{"compound": "substrate-free HfO₂ film 6 cation layers thick, cut parallel to the (100) plane of the antipolar Pbca crystal", "system": "Miller indices referred to a 10.0 × 5.2 × 5.0 Å cell, NH substituted for O, 1 per 26 Å² surface cell on each side", "method": "r2SCAN+rVV10", "remark": "the same calculation in HSE06 missed its lab check; sensitive to the arrangement of H; the k-mesh can miss a band edge", "ionisation energy (from the bulk band edge, mean of both faces) [eV]": 7.12}
{"compound": "a free-standing (-101) film of 8 cation layers cut from monoclinic (P21/c) ZrO2", "system": "at +3% biaxial strain, bare", "method": "r2SCAN+rVV10", "remark": "the same calculation in HSE06 missed its lab check; the k-mesh can miss a band edge", "ionisation energy (from the bulk band edge, mean of both faces) [eV]": 6.54}